Computed values

the Ba-Au-Zn compound Ba3AuZn in No. 11 was studied in r²SCAN, where its mean Bader basin volume (Ba) equals 41.4 Å³, its mean Bader basin volume (Au) equals 51.1 Å³ and its mean Bader basin volume (Zn) equals 36.2 Å³.
Within r²SCAN, HfRh5P (hafnium rhodium phosphide) in No. 123 is found to have a mean Bader basin volume (Hf) of 11.7 Å³, a mean Bader basin volume (Rh) of 15.8 Å³ and a mean Bader basin volume (P) of 11.6 Å³.
Within r²SCAN, Y3Sb5O12 in No. 217 is found to have a mean Bader basin volume (Y) of 12.4 Å³, a mean Bader basin volume (Sb) of 21.7 Å³ and a mean Bader basin volume (O) of 14.0 Å³.
Within r²SCAN+rVV10, cubic sodium bismuthide is found to have a mean Bader basin volume (Na) of 11.4 Å³ and a mean Bader basin volume (Bi) of 74.0 Å³.